Simulation summary

At the RPBE level, a threefold-coordinated Si atom with one dangling bond and three Si neighbours, near the interface between Al2O3 and Si(001) (0.5 Å into the Si from interface 2, the lower (001) face of Si against Al2O3, total charge 0, reaction: Si-H + HF → Si-F + H2) (remark: one path at one site in one model; not checked against measurements) shows an initial-state energy EIS referenced to the isolated neutral passivated dangling bond and HF(g) of 0.41 eV, a transition-state energy ETS referenced to the isolated neutral passivated dangling bond and HF(g) of 1.43 eV, a product-state energy referenced to the isolated neutral passivated defect and gaseous HF of -0.22 eV and an E(separated products) − E(separated reactants) of -0.89 eV.

At the HSE06 level, a threefold-coordinated Ge atom with one dangling bond and three Ge neighbours, near the interface between HfO2 and Ge(001) (0.7 Å into the Ge from interface 2, the lower (001) face of Ge against HfO2, total charge 0, reaction: Ge-H + HF → Ge-F + H2) (remark: one path at one site in one model; an end point may not be fully relaxed; the path dips below its start; not checked against measurements) shows an initial-state energy EIS referenced to the isolated neutral passivated dangling bond and HF(g) of -0.57 eV.

At the HSE06 level, a gallium dangling bond back-bonded to three nitrogen atoms near the interface of SiO2 on polar Al0.25Ga0.75N faces (0.6 Å into the Al0.25Ga0.75N from interface 1, the metal face, (0001), of Al0.25Ga0.75N against SiO2, total charge 0, reaction: among the atoms of Ga-H + HF, a step that breaks Ga-H and O-H and forms Al-F, Ga-O, Ga-O and H-H) (remark: one path at one site in one model; may include a change elsewhere in the stack; not checked against measurements) shows an initial-state energy EIS referenced to the isolated neutral passivated dangling bond and HF(g) of -1.06 eV and a product-state energy referenced to the isolated neutral passivated defect and gaseous HF of -0.46 eV.